Calculated properties

Calculations on Hf substituting for Ti in Ti2CN (space group P-3m1) (5.56% Hf) with PBE yield a density of states within about 0.4 eV of the Fermi energy of 0.404 states/eV per atom.